First-principles data

ZnBr2 (P63mc)
functional: r2SCAN+rVV10
magnetic moment: 0.00 μB per atom

manganese gallium germanide (MnGaGe) (No. 129)
functional: GGA-PBE
magnetic moment: 0.69 μB per atom
lab value: saturation moment per atom 0.553 μB (Cu2Sb type)

CsCl-type EuS
functional: r²SCAN
magnetic moment: 3.50 μB per atom
lab value: EuS (Fm-3m): saturation moment per atom 3.4 μB (extrapolated to 0 K)

BaHgO2 (R-3m)
functional: r2SCANh
magnetic moment: 0.00 μB per atom